{"compound": "the reaction Al(N(CH3)2)2(acac)* → Al(N(CH3)2)(acac)* + N(CH3)2* on Al/Rh-terminated RhAl(110)", "system": "acac: acetylacetonate", "method": "optB88-vdW//rev-vdW-DF2", "remark": "the same calculation in rev-vdW-DF2 missed its lab check", "reaction barrier measured from the adsorbed reactant [eV]": 0.19, "ETS relative to the gas-phase reactant [eV]": -2.12}
{"compound": "vacuum-separated ZrO2 (111) slab containing 5 cation planes and constructed from the non-centrosymmetric orthorhombic structure (space group Pca2_1)", "system": "bulk P ∥ c, 1×2 cell, 1 × [OH⁻(ads) on the +P face, H⁺(ads) on the −P face] per 92 Å² cell", "method": "one-shot HSE06 on r²SCAN+rVV10 orbitals and geometries", "remark": "not checked against measurements; sensitive to the arrangement of H; the k-mesh can miss a band edge", "ionization potential (IP) on the positive-polarization side [eV]": 6.70, "ionization energy of the negative polar surface [eV]": 7.44, "electron affinity of the positive polar surface [eV]": 2.00, "Eea (negatively polarised face) [eV]": 2.74, "theoretical band gap (counting any surface states) [eV]": 4.70}
{"compound": "cyclo[C(CH2)CHCHCHCH] adsorbed on Al/Sc-terminated Al3Sc(111) precovered with 12.1 N per nm²", "system": "simulation cell of 1.16 nm² in the surface plane", "method": "rev-vdW-DF2", "remark": "this method missed its lab check on clean surfaces; the surface itself rearranges; the layer rearranges into a lower form than its reference; the layer has a lower arrangement that the search missed; may include a further rebuilding of the surface", "adsorption energy (negative values indicate binding) [eV]": -3.39, "E_ads − E_ads(clean surface), positive if weaker [eV]": -0.90}
{"compound": "amorphous Si3N4 with surface densities of 4.3 NH2 and 4.3 NH per nm²", "system": "reaction [C5H7O2]* + Ru(chd)(CO)3 → [C5H7O2]Ru(chd)(CO)2* + CO (Ru(chd)(CO)3 = tricarbonyl(1,3-cyclohexadiene)ruthenium) at a full inhibitor layer of acetylacetone (enol) (bound by Hacac + NH2* → C5H7O2* + NH3; 3.4 per nm²), less one molecule per cell,, lateral cell area: 1.16 nm²", "method": "r²SCAN+rVV10", "remark": "not checked against measurements; its edge-sharing tetrahedra may be unusually reactive; one patch of a glass that a learned potential made; the slab has a lower form", "ΔE_rxn (separated reactants → adsorbed products) [eV]": 0.81}
{"compound": "a Ti vacancy in a stack of orthorhombic Hf0.5Zr0.5O2 between TiN(111) electrodes with 5.6 more O per nm²", "system": "in the electrode's outer plane at interface 1, at a site bonded to 3 N + 3 O, 6.3×10¹³ per cm²", "method": "HSE06", "remark": "one site in one model; run without spin; only its sign was checked against measurements", "electron barrier shift (positive for an increase in effective work function) [eV]": 0.15}
{"compound": "gaseous Al(CH3CH(CH3)O)(CH3)2", "system": "10 Pa diluted in 100 Pa N2", "method": "unimolecular rate theory on PBE0-D3(BJ)", "remark": "the same calculation in ωB97M-V missed its lab check on main-group rates", "log10(total rate constant/s⁻¹) for single-step unimolecular thermal decomposition at 100 °C": -7.6, "log10(total rate constant/s⁻¹) for single-step unimolecular thermal decomposition at 200 °C": -2.0, "log10(total rate constant/s⁻¹) for single-step unimolecular thermal decomposition at 300 °C": 0.8, "log10(total rate constant/s⁻¹) for single-step unimolecular thermal decomposition at 400 °C": 2.7, "T at which k_uni,tot = 0.01 s⁻¹ (one-step decomposition) [°C]": 200}
{"compound": "amorphous In-Ga-Zn-O (In:Ga:Zn = 1:2:1)", "system": "random O atom, undefected", "method": "LAK with a full core hole on r²SCAN geometries", "remark": "such values missed their lab check; a learned potential made the glass", "centre of gravity of the oxygen K-edge X-ray absorption from 528 to 548 eV, with 1 eV broadening and the energy scale set by the measured ZnO peak, largest of 32 site values [eV]": 539.08, "1σ spread of the O K-edge absorption centroid over 32 sites [eV]": 0.29, "average centre of mass of the K-edge X-ray absorption spectra of the 3 oxygen atoms bound to 2 Ga and 1 Zn, taken between 528 and 548 eV with 1 eV broadening on an energy axis calibrated to the measured ZnO peak [eV]": 538.62, "average centre of mass of the K-edge X-ray absorption spectra of the 4 oxygen atoms bound to 2 In and 1 Ga, taken between 528 and 548 eV with 1 eV broadening on an energy axis calibrated to the measured ZnO peak [eV]": 538.44, "E_centroid (O K-edge XAS, 528–548 eV, 1 eV broadening, calibrated to expt. ZnO peak, avg. of the 4 sites bonded to 2 In + 1 Ga + 1 Zn) [eV]": 538.67, "average centre of mass of the K-edge X-ray absorption spectra of the 5 oxygen atoms bound to 1 In and 2 Ga, taken between 528 and 548 eV with 1 eV broadening on an energy axis calibrated to the measured ZnO peak [eV]": 538.45}
{"compound": "gaseous MgCp2", "system": "name: bis(cyclopentadienyl)magnesium", "method": "ωB97M-V without VV10//ωB97X-D3(BJ)", "remark": "not checked against measurements", "isotropic static electronic polarizability [Å3]": 18.0}
{"compound": "amorphous In-Ga oxide (In:Ga = 1:5)", "system": "O atom (bonded to 1 In and 3 Ga; 2.79 Å from the defect) at an O vacancy (charge 0; the missing O was bonded to 2 In and 2 Ga; nearest metals In at 2.0 Å, In at 2.0 Å, Ga at 2.1 Å, Ga at 2.5 Å and Ga at 3.1 Å)", "method": "r2SCAN", "remark": "not checked against measurements; a learned potential made the glass; with the core hole its sign may differ", "initial-state O 1s core-level shift (CLS) from the mean O binding energy in the defect-free film [eV]": -0.36, "O 1s BE shift (initial state only, same atom, defective minus pristine) [eV]": -0.01}
{"compound": "gaseous GaEt3(OH2)", "method": "PBE0-D3(BJ)", "molecular dipole [D]": 2.51, "E_HOMO [eV]": -6.44, "theoretical ε_LUMO − ε_HOMO [eV]": 5.71, "ZPE [kJ/mol]": 574.5, "S°(298 K) [J/(mol K)]": 498, "wavenumber of the strongest IR-active mode in the harmonic approximation [cm⁻¹]": 445}
{"compound": "tetragonal (P42/nmc) ZrO2 with Al on 3.12% of the cation sites, Y on 3.12% of the cation sites and compensating vacancies on 1.56% of the O sites", "system": "stress-free, one quasi-random Zr30AlYO63 cell", "method": "r²SCAN+rVV10", "remark": "not checked against measurements", "theoretical band gap (counting any defect levels) [eV]": 4.43}
{"compound": "the gas-phase ion-pair formation e⁻ + SiPhF3 → SiPhF2⁺ + F⁻ + e⁻", "method": "PBE0-D3(BJ)//ωB97X-D3(BJ)", "remark": "not checked against measurements", "thermodynamic threshold (T = 0 K) [eV]": 10.63}